Computed values

compound	symmetry	system	method	result
rhombohedral GaCdSbTe	R3m, no. 160	(11-20) facet, film thickness 8.8 Å	WC	IP 4.97 eV
MnTe2	P-3m1	sheet, 1 layer	DFT-LDA	ΔE_f -0.05 eV/atom
monoclinic Nb2PdTe4Se2	Cm, no. 8	-	r2SCAN+rVV10	mass density 6.931 g cm⁻³; nearest-neighbor distance averaged over all atoms 2.618 Å; unit-cell edge length a 13.55 Å; b-axis lattice constant 3.493 Å; c lattice constant 10.88 Å; interaxial angle β in the conventional cell 116.6 °
monoclinic In3Ag2	C2/m, no. 12	(100) facet, film thickness 13.5 Å	HISS	DOS near E_F (about ±0.2 eV) 0.307 states/eV per atom